Computed values

amorphous HfO2 with 6.7 OH per nm², reaction C8H18O3P* + H2O → OctPO3H2 + OH* at a full inhibitor layer of octylphosphonic acid (bound by OctPO3H2 + OH* → PC8H17O3* + H* + H2O; 5.0 per nm²), 1.19 nm² cell
functional: r2SCAN+rVV10
remark: this method missed its lab check on layers' densities and losses; a higher saddle may lie on the way; an unconfirmed saddle; one patch of a glass that a learned potential made; other bonds change too; the top comes before the co-reactant splits
energy barrier with respect to the adsorbed state: 0.83 eV
ΔE_TS (vs. separated reactants): 0.53 eV

clean TiN(100) surface, reaction Mo(cht)(CO)3 → C10H7MoO3* + H* (by C-H scission, on the surface's metal atoms; Mo(cht)(CO)3 = tricarbonyl(cycloheptatriene)molybdenum) at a full inhibitor layer of ethanol (bound by EtOH → C2H5O* + ½ H2; 6.7 per nm²), supercell area of 1.78 nm²
functional: r2SCAN+rVV10
remark: not checked against measurements; from a constrained structure, not a true saddle; its electronic state is in doubt; other bonds change too
energy barrier with respect to the adsorbed state: 2.94 eV

dried a-SiO2 with strained, exposed Si sites and 1.4 free OH/nm², reaction O-H* + Mo(PhEt)2 → O-Mo(PhEt)(PhEt·H)* (Mo(PhEt)2 = bis(ethylbenzene)molybdenum), supercell area of 1.45 nm²
functional: r2SCAN+rVV10
remark: this method missed its lab check on barriers; a lower path may exist; one patch of a glass that a learned potential made; the slab has a lower form
energy barrier with respect to the adsorbed state: 1.60 eV
ΔE_TS (vs. separated reactants): 0.52 eV